Calculated properties

vdW-DF gives a (11-20)-oriented surface of AuAg [R-3m] (8.6 Å slab) a work function of 4.50 eV.
hybrid DFT (HSE06) gives a sheet of MoTe2 an ionization potential of 5.21 eV.
SevenNet-l3i5 (machine-learned potential) predicts that a (11-20)-oriented surface of Ti2NO [R-3m] (6.0 Å slab) has a surface energy of 1.97 J/m2.
optB88-vdW predicts that a sheet of WSSe [P-3m1] (5 layers) (remark: doubtful) has an electron affinity of 4.39 eV.
DFT (PBEsol) gives the point defect Te_As in aluminium arsenide (AlAs) (on 1 of 16 sublattice sites) a substitution energy of 1.13 eV.
DFT (PBEsol) gives a (010)-oriented surface of NbVO5 [Cm] (3.7 Å slab) an electron affinity of 4.63 eV.
DFT (PBE) gives a (10-10)-oriented surface of SiGe [P63mc] (slab thickness 6.8 Å, H-passivated) an electron affinity of 3.54 eV.
PET-OMAD-S (machine-learned potential) predicts that PdTeSe [P3m1] has a volume of 21.3 Å³/atom.